Q: What does PET-OMAD-S (machine-learned potential) give for Nb10PbSn in C2/m (-1.5% uniaxial deformation along [100])?
A: The elastic strain energy is 1.951 meV/atom and the stress along the uniaxial loading direction (positive for tension) is -2.241 GPa.

Q: What does PET-OMat-S (machine-learned potential) give for Ca2LiPSe in P4/mmm (-1.5% (001) biaxial strain)?
A: The elastic strain energy is 4.656 meV/atom and the average of the two in-plane principal stresses (tension taken as positive) is -1.965 GPa.